Crystal, Space group, Functional, Remark, Mixing enthalpy with respect to Pm Sn3GeSi2N8 and Pm Zr3GeSi2N8 [meV atom⁻¹]
ordered ZrSn0.5Ge0.5SiN4, Pm, PBEsol, doubtful: the cell and its end members may not have kept one structure, 5.301